| Formula | Case | Functional | Remark | Result |
|---|---|---|---|---|
| clean W(100) | one impact of a neutral 8 eV He atom, incident at 90° to the surface plane, undeflected path 0.55 and 1.49 Å from W atoms at the top and 1.5 Å below it, respectively, target temperature 0 K, depth increasing inward from the highest host atom | r2SCAN molecular dynamics | one trajectory, not a mean | depth of the projectile (at 20.4 fs) -1.57 Å; depth of the projectile (at 24 fs) -1.99 Å; depth of the projectile (at 27.4 fs) -2.43 Å; depth of the projectile (at 30.9 fs) -2.87 Å; depth of the projectile (at 34.3 fs) -3.31 Å |
| RhCl(CO)2* → RhCl(CO)* + CO* reaction on silicon-terminated MnP-type RhSi(011) (axes b < a < c) | - | rev-vdW-DF2 | this method missed its lab check; it probably has a faster way to split; DFT didn't follow the whole path | activation barrier from the adsorbed reactant 0.51 eV; energy of the transition state relative to the gas-phase reactant -3.01 eV |
| Si dangling bond with two Si and one O back bonds near the interface of Si(001) with a HfO2/SiO2 stack | 0.5 Å into the Si from interface 4, the lower (001) face of Si against SiO2, total charge 0, reaction: Si-H + H2S → Si-SH + H2 | r2SCAN + harmonic transition-state theory | one path at one site in one model; only H's modes are counted; no tunnelling; not checked against measurements | kinetic isotope effect on the forward rate, hydrogen over deuterium (at 125 °C) 2.2; kinetic isotope effect on the forward rate, hydrogen over deuterium (at 400 °C) 1.6 |
| HCO/Ru(10-11) | - | rev-vdW-DF2 | - | shortest bond from adsorbate C to surface Ru 2.08 Å; shortest bond from adsorbate O to surface Ru 2.09 Å; C-H bond length within the adsorbate 1.11 Å; C-O bond length within the adsorbate 1.38 Å |